* Ca2SmTaO6 (P21), (001) surface: r2SCAN meta-GGA surface formation energy 1.2 J/m2
* Co₂Sn₃Te₃ (R3̄), (022̄1) facet, spin-restricted: r2SCAN meta-GGA (remark: may be polar) surface formation energy 0.7 J/m2
* ThNiCuSi₂ (I4̄m2), (112) facet, spin-restricted: DFT (PBEsol) surface formation energy 1.9 J/m2
* LiDy₂NbO₆ (R3), (101̄4) facet: r2SCAN meta-GGA surface formation energy 1.0 J/m2
* CsCuO (Cmcm), (110) facet: r2SCAN+U surface formation energy 0.2 J/m2
* Sr₃LaO₄ (Pm3̄m), (210) facet: r2SCAN meta-GGA surface formation energy 0.8 J/m2
* CuBS₂ (P4̄m2), (110) facet: r2SCAN meta-GGA surface formation energy 0.4 J/m2
* half-Heusler NbIrGe (F-43m), (110) surface: r2SCAN meta-GGA surface formation energy 2.5 J/m2
* LiCuF4 (I4/mcm), (110) surface: r2SCAN meta-GGA surface formation energy 0.3 J/m2
* Sr₆Nb₇O₂₁ (R3̄), (404̄1) facet: r2SCAN+rVV10 surface formation energy 1.6 J/m2
* ScNbO₄ (I4̄m2), (213) facet: r2SCAN meta-GGA surface formation energy 1.1 J/m2
* Sn₇Sb₂Te₂ (R3̄m), (0001) facet: DFT (PBEsol) surface formation energy 0.4 J/m2
* Ag3CdIn4 (R-3m), (02-21) surface: r2SCAN+rVV10 surface formation energy 0.7 J/m2
* PtSi2P2 (C2/c), (001) surface: r2SCAN meta-GGA surface formation energy 0.9 J/m2
* Mo₂Zn₃Ga (P6₃/mmc), (213̄0) facet: r2SCAN meta-GGA surface formation energy 1.8 J/m2
* Mg₄B₆O₁₂S (I4̄3m), (211) facet: r2SCAN meta-GGA surface formation energy 1.3 J/m2
* Au₂Be₃ (Cmcm), (110) facet: r2SCAN meta-GGA surface formation energy 1.1 J/m2
* VO₂ (P3̄m1), (0001) facet: r2SCAN meta-GGA surface formation energy 0.0 J/m2
* Zn₂I₅Cl (Pmma), (001) facet: r2SCAN meta-GGA surface formation energy 0.0 J/m2
* Y3HfInAlSi4 (Pm), (10-1) surface: r2SCAN meta-GGA surface formation energy 1.0 J/m2
* GaGe₂ (I4₁/amd), (101) facet: r2SCAN meta-GGA surface formation energy 0.7 J/m2
* Ti₅Pt₃ (P6₃/mcm), (101̄0) facet: DFT (PBEsol) surface formation energy 2.1 J/m2
* zincblende MgTe, (110) facet: r2SCAN meta-GGA surface formation energy 0.4 J/m2
* LiNbO3-type MnTiO₃, (101̄4) facet: r2SCAN+U (remark: may be polar) surface formation energy 1.7 J/m2